{"formula": "Pt5S3Se5Te2", "sg": "P3m1, No. 156", "case": "O substitutional on S (site 3 of 3), 1 in 9", "xc": "SevenNet-l3i5 (machine-learned potential)", "remark": "doubtful: it includes the strain energy of another functional's geometry", "energy of substitution [eV]": 1.18}